Computed values

## SiO2-covered Si3N4, N atom (bonded to 1 N at 1.49 Å, 2 Si at 1.81 to 1.88 Å and 1 Al at 1.97 Å; bonded to the added Al; 2.7 Å into the amorphous Si3N4 from the interface) at a Si dangling bond (backed by three N) with Al in place of the Si (charge +2; 1.4 Å into the amorphous Si3N4 from the interface) in a stack
HSE06 results
remark: one small model of the interface; atoms move off their sites
ground-state IAO charge of N: -0.69 e

## zinc oxide, Ag_Zn–V_O pair, net magnetization 0 μB (q = +1), 1 μB (q = 0)
HISS + one-dimensional multiphonon theory with HSE06 coupling results
remark: one charge is never the lowest (negative U); from an extrapolated curve; near or past the s-wave limit, so it only shows fast capture; such values missed their lab check badly, and real capture can be far faster
electron-capture cross section of the +1 charge state at 300 K, direct multiphonon process: 2.8e-12 cm²

## amorphous phase of In-Ga-Zn-O with 1:4:1 cation stoichiometry, Ga atom (bonded to 4 O at 1.82 to 1.89 Å), non-defective cell, melt-quench realization 5
r2SCAN results
remark: such values missed their lab check; a learned potential made the glass
⁷¹Ga C_Q: -15.1 MHz
quadrupole asymmetry parameter η: 0.73

## interstitial Co atom in a-SiO2 with an OH:Si ratio of 1:6, +1 charge state, average over supercells
r²SCAN+rVV10 on r²SCAN geometries results
remark: not checked against measurements; the glass is a bond-switching model
diffusion barrier for 10 Å of travel starting at the global-minimum site: 0.89 eV

## monoclinic zirconia (P2_1/c), C_O–Ta_Zr pair, charge 0, spin 1/2, on the O site with 4 Zr at a mean 2.21 Å, about C1 symmetry, nucleus: Zr with 6 O at 2.04 to 2.29 Å and 1 C at 2.35 Å, 2.35 Å from the atom with the most spin
r²SCAN on HSE06 geometries results
remark: not checked against measurements; this charge is never the stable one
CQ(⁹¹Zr): -20.0 MHz

## O-vacancy defect near the interface between Si4O5N2 and Si(001), layer: amorphous Si4O5N2, distance from interface 1: 4.7 Å, bonded atoms: 2 Si
HSE06 results
remark: one site in one model; the defect moves or rebonds away from this site; its rebonding leaves an atom further out short of a bond; this method missed its lab check; includes rebonding
mass-weighted displacement ΔQ between charge states +1 and 0: 13.4 amu^½ Å

## zinc-blende GaP (F-43m), Si on Ga's site next to interstitial H, charge 0, C3v symmetry, local vibrational mode: the 2nd highest of 4, a bend or wag of H across its bond to Si, 2-fold degenerate
RPBE at r²SCAN's lattice results
harmonic wavenumber for a supercell of 64 lattice sites with single-k-point sampling: 934 cm^-1

## 4H-SiC (P63mc), N on C's site next to O on C's site, on the hexagonal site of C and the quasi-cubic site of C, net spin 0 μB at charge +1 and 1 μB at charge 0, in a metastable form at charge +1
HSE06 results
remark: one charge is never the lowest (negative U); other motions may carry the capture; from an extrapolated curve; such barriers missed their lab check, and real ones can be far lower
Eb (Marcus), hole capture, q = 0: 1.13 eV

## the reaction Ru(Me-amd)2(CO)2* → Ru(Me-amd)2(CO)* + CO* on Al-terminated RuAl(100) precovered with 22.3 Ru per nm², 1.61 nm² cell, Me-amd: N,N'-dimethylacetamidinate
r²SCAN+rVV10//rev-vdW-DF2 results
remark: the same calculation in rev-vdW-DF2 missed its lab check on clean surfaces' barriers; may include the slab's own magnetism; the program warned about an electronic state; the search may have missed a lower arrangement of the layer
TS energy vs. gas-phase reactant: -6.69 eV

## polar orthorhombic (Pca21) HfO2 with Nd on 6.25% of the cation sites and compensating vacancies on 1.56% of the O sites, (111) film at 0% biaxial strain, one quasi-random Hf30Nd2O63 cell, uniform polarization reversal with the polar and spacer layers swapping roles
r2SCAN results
remark: not checked against measurements
polarization reversal barrier: 65.7 meV per formula unit
energy of the polarization-reversed state with respect to the starting state, for a fixed dopant arrangement: 22.8 meV per formula unit
Ps along c (ΔP/2): 45.9 μC/cm²

## inward migration of fluorine at the Si/Ti-terminated (0001) surface of Ti5Si3, F coverage 4.2 nm⁻² (2 per cell), least strongly bound atom, lowest-energy subsurface site at depth ≤ 2.15 Å → lowest-energy site at depth 2.15–4.3 Å, others stay on the surface
rev-vdW-DF2 results
remark: not checked against measurements; run without spin, though it may be magnetic
overall electronic energy barrier (w/o ZPVE): 1.56 eV
ΔZPE‡: 0 eV
ν0(300 °C): 3.3e+12 s⁻¹

## RuTi (Pm-3m), Pd migration by the vacancy mechanism, on Ti's site, paired with a vacancy of Ti
r2SCAN results
remark: not checked against measurements; may not be converged with the cell's size
solute–vacancy binding energy (positive = attractive): -0.27 eV

## clean C54 TiSi2(001) surface, F atom (bonded to Ti of the surface) of reacted CF (split into C (on Si and Ti) and F (on Ti)), coverage 0.64 × 10¹⁴ cm⁻²
PBEsol ΔSCF on r²SCAN+rVV10 geometries results
remark: its lab check passed, but had no case like this; the thin slab distorts; the surface is metastable, as it has a lower form; other products may be lower
EB(F 1s) (EF = 0, calibrated to one experimental line): 683.80 eV

## Si dangling bond (backed by three Si) with B in place of the Si near the interface of SiO2 on Si0.75Ge0.25(001) strained to Si, at a depth of 0.8 Å in the Si0.75Ge0.25 from interface 2
HSE06 results
remark: one site in one model
net magnetic moment (spin only) in charge state -1: 1 Bohr magnetons
nearest-neighbor distance of the B atom, to Si, charge state -1: 2.031 Å
IAO atomic charge of B for the defect in charge state -1: -0.69 e
largest Hirshfeld-projected spin on any one atom, an B atom, charge state -1: 0.40 Bohr magnetons

## Mn substituting for Co at the coincidence interface of Si-terminated CoSi2(111) with Ru(0001), one solute atom per 0.86 nm², matched at 7:13 surface cells, rotated by 5.2°, Ru strained by 2% and 2%
r2SCAN results
remark: not checked against measurements; an idealized interface, with no sites tried inside the Ru; the conductor would break within itself first
free surface segregation energy, bulk CoSi2 substitutional site → CoSi2 fracture surface (negative when surface-bound): -0.55 eV

## the gas-phase protolysis MnCp2 + HCl → MnCpCl + CpH
transition-state theory with Eckart tunneling on ωB97M-V//ωB97X-D3(BJ) results
remark: this method missed its lab check on rates; a ground state's spin is unsure; a lower saddle may exist
log10(k∞/k_coll) at 100 °C: -5.4
log10(k∞/k_coll) at 200 °C: -5.1
log10(k∞/k_coll) at 300 °C: -4.8
log10(k∞/k_coll) at 400 °C: -4.6

## aluminum nitride, Os_Al center, net magnetization 0 μB (q = +1), 1 μB (q = 0)
HISS results
remark: such values missed their lab check
photon energy of vertical emission on electron capture at charge +1, if radiative: 2.20 eV
vertical absorption energy for exciting an electron from the defect at charge 0 to the conduction band: 3.89 eV
Eem for hole capture at q = 0 (vertical, if radiative): 2.73 eV
vertical excitation energy from the VBM to the defect level, initial charge state +1: 4.42 eV

## wurtzite GaN (P63mc), interstitial Au, charge +1
r2SCAN results
mean Bader charge on 2 Ga atoms at 3.2 Å from the defect centre: 1.62 e
q_Bader(Ga) for one atom 3.3 Å from the defect center: 1.62 e
mean Bader charge on 2 Ga atoms at 3.4 Å from the defect centre: 1.60 e
q_Bader(Ga) for one atom 3.6 Å from the defect center: 1.59 e
mean Bader charge on 2 N atoms at 3.8 Å from the defect centre: -1.59 e
q_Bader(Ga) for one atom 5.1 Å from the defect center: 1.61 e

## amorphous Si3N4 with 4.3 F and 4.3 NH per nm², surface N atom (bonded to H and Si, and to O of the adsorbate; 0.1 Å below the adsorbate-free surface's top heavy atom) beside reacted O2 (split into O (on N) and O (on Si)), coverage 0.86 per nm²
r²SCAN ΔSCF on r²SCAN+rVV10 geometries results
remark: its lab check passed, but had no case like this; one small patch, and a learned potential made the glass; the surface is metastable, as it has a lower form; other products may be lower
binding energy Eb of the nitrogen 1s level with respect to the vacuum level of the surface without adsorbates (calibrated to one measured line): 405.09 eV
binding energy offset of the nitrogen 1s photoemission peak from the substrate's own peak: 2.27 eV
initial-state N 1s chemical shift referenced to the substrate signal: 1.75 eV
screening component of the substrate-referenced nitrogen 1s binding-energy shift: 0.52 eV

## α-cristobalite SiO2(101) with 4.9 single silanols per nm², one impact of a neutral 25 eV Ar atom, incident along the normal, on a line that passes 0.60 Å from H 0.1 Å above the top and 1.31 Å from O 0.3 Å below the top, slab at 0 K, depths below the host's highest atom, negative above it
r²SCAN molecular dynamics results
remark: the total energy wasn't well conserved; one trajectory, not a mean
rise in potential energy 1.2 fs into the simulation: -0.02 eV
rise in potential energy 7.1 fs into the simulation: 0.05 eV
rise in potential energy 13 fs into the simulation: 0.93 eV
rise in potential energy 19 fs into the simulation: 3.93 eV
rise in potential energy 22 fs into the simulation: 5.24 eV
rise in potential energy 26 fs into the simulation: 5.57 eV

## hydroxylated anatase TiO2(001) surface with a terminal OH density of 4.7 nm⁻², reaction O-TiI3* + H2O → O-TiI2(OH)* + HI (co-reactant's ligand exchange; following O-H* + TiI4 → O-TiI3* + HI; the grafted Ti is bonded to one O and one OH of the surface), 1.28 nm² surface cell
RPBE//r²SCAN+rVV10 results
remark: not checked against measurements
energy of adsorption before reaction, with negative values for bound states: -0.28 eV
E_rxn (separated products vs. separated reactants): -0.04 eV
best-site reaction energy including product desorption, from separated reactants to separated products (best of the sites found): -0.01 eV
ΔE_rxn from the separated reactants to the adsorbed products, prior to desorption: 0.10 eV
ΔE_des of the gaseous product: -0.15 eV

## hexagonal molybdenum phosphide (P-6m2), Re diffusion by exchange with a vacancy, substituting for Mo, as a complex with a vacant Mo site
optB86b-vdW on r²SCAN geometries results
remark: not checked against measurements; activation energies built on it missed their lab check
migration energy in the (001) plane: 3.94 eV
upper bound on the migration barrier for three-dimensional diffusion: 5.60 eV
E_saddle,max (solute hops) − E_min (solute–vacancy pair): 3.93 eV

## RhAl (Pm-3m), randomly placed F atoms on Rh sites, 6.1 per 100 lattice sites, or 12% of the Rh sites
LDA on PBEsol geometries results
remark: many defects may have changed form on relaxing
N(EF): 0.22 states/(eV atom)

## gaseous Fe(C7H4F6P)2, from the crystal with space group C2/c, 2 formula units per primitive cell
rev-vdW-DF2 results
molecular dipole moment: 5.08 D
lowest harmonic frequency ω_min: 12 cm^-1
⟨Fe–C⟩: 2.039 Å

## OH-terminated α-Al2O3(0001) with 15.3 bridging OH nm⁻², band of the antisymmetric Hf-O stretch of OH bonded to Hf (the lower in wavenumber of 2 such; one mode per cell) at the reacting site before the step O-H* + O-Hf(OH)3* → (O)2Hf(OH)2* + H2O (earlier: HfCl4 binds at O-H and loses Cl as HCl, then H2O replaces the grafted group's Cl with OH, releasing HCl (three times)), cell area 1.4 nm²
rev-vdW-DF2 results
remark: such values missed their lab check in r2SCAN+rVV10; less sure, as it couples to atoms that were held
ν̃_harm: 522 cm^-1

## wurtzite AlN alloyed with Ga and Y at 12.5% and 12.5% of the cation sites, respectively, stress-free, one Al36Ga6Y6N48 SQS, homogeneous ferroelectric reversal along the path through the layered-hexagonal nonpolar reference
r2SCAN results
remark: the same calculation in r2SCAN+rVV10 missed its lab check; real films switch at far lower fields
intrinsic switching field from the maximum slope of the energy path, forward: 30.1 MV/cm
theoretical intrinsic coercivity from the steepest slope of the polarization-reversal path, backward: 30.2 MV/cm

## polar Pca2₁ phase of HfO2 with 6.25 cat.% Gd and compensating vacancies on 1.56% of O sites, biaxially strained (-3%) (111) film, single Hf30Gd2O63 SQS, coherent polarization reversal through the tetragonal structure
r2SCAN results
remark: the same calculation in r2SCAN+rVV10 missed its lab check; real films switch at far lower fields
intrinsic switching field from the maximum slope of the energy path, forward: 8.6 MV/cm
theoretical intrinsic coercivity from the steepest slope of the polarization-reversal path, backward: 6.5 MV/cm

## the reaction SiH3Cl* → SiH2Cl* + H* on Si-terminated MnP-type RhSi(011) (axes b < a < c) precovered with 10.1 F per nm², 1.58 nm² cell
rev-vdW-DF2 results
remark: this method missed its lab check on clean surfaces' barriers; the layer has a lower arrangement that the search missed; the saddle has no imaginary mode on a rigid slab; the surface itself rearranges; counts from the reactant's rearranged layer; may include a further rebuilding of the surface; the saddle is mainly another motion than the bond's breaking; it binds differently on the clean surface
TS energy shift, covered minus clean surface, gas-referenced: -0.04 eV

## reaction of WOCl4 with HBr to form WOBrCl3 and HCl in the gas phase
ωB97X-D3(BJ) results
distance between the W and Cl atoms of the reacting bond in the first reactant: 2.28 Å
Mayer bond order of the first reactant's reacting tungsten–chlorine bond: 1.10
W Hirshfeld charge (first reactant): 0.69 e
internuclear distance of the reacting H–Br bond in the second reactant: 1.42 Å
Mayer bond index for the H-Br bond that reacts in the second reactant: 0.99

## a-InGaZnO4 (cooling rate 3 K/ps), In atom (bonded to 5 O; 3.87 Å from the defect) at an O vacancy holding one H (charge -1; as H on metal; the missing O was bonded to 1 In, 1 Ga and 1 Zn; nearest metals Zn at 1.7 Å, In at 2.0 Å, Ga at 2.6 Å, Ga at 3.4 Å and Ga at 3.6 Å)
r2SCAN results
remark: such values missed their lab check, which had only other elements; a learned potential made the glass; metals trap two of the electrons, and in HSE06 such forms are almost never as stable as charge +1
C_Q (e²qQ/h) of ¹¹⁵In: 177 MHz
quadrupole asymmetry parameter η: 0.22

## otherwise Cl-covered Ge(001)-2×1, reaction AsH2C(CH3)3(g) → AsHC(CH3)3* + H* (dissociative adsorption) at the two atoms of one dimer (bare Ge and bare Ge), 2.56 nm² cell
RPBE//r²SCAN+rVV10 results
remark: not checked against measurements
energy of adsorption before reaction, with negative values for bound states: -0.76 eV
energy of the product relative to the separated reactants: -0.56 eV

## Cu diffusion along the Σ3 (112)[1-10] symmetric tilt grain boundary in fcc Ir
r2SCAN results
remark: this method missed its lab check
energy of substitutional Cu relative to the lowest-energy Cu configuration there: 0.00 eV
ΔE(Cu_Ir–V_Ir) vs. the lowest-energy Cu configuration there: 1.48 eV
energy of interstitial or interstitialcy Cu above the most favourable Cu configuration there: 2.41 eV